{"compound": "initially clean asymmetric-dimer Ge(100)-p(2×2) with HCl added to a coverage of 3.1 × 10¹⁴ cm⁻²", "system": "recoil ejection of GeCl from the surface, GeCl with 3 Ge-Ge bonds to the surface given 6.964 eV of translational energy straight out along the normal, its Ge starting 2.03 Å under the highest atom, single run in a 1.28 nm² cell at 0 K", "method": "r2SCAN molecular dynamics", "magnetic moment enclosed by the atom-centred spheres of the GeCl at a simulation time of 161.39 fs [Bohr magnetons]": 0.00, "magnetic moment enclosed by the atom-centred spheres of the GeCl at a simulation time of 200.99 fs [Bohr magnetons]": 0.24, "magnetic moment enclosed by the atom-centred spheres of the GeCl at a simulation time of 247.19 fs [Bohr magnetons]": 0.32}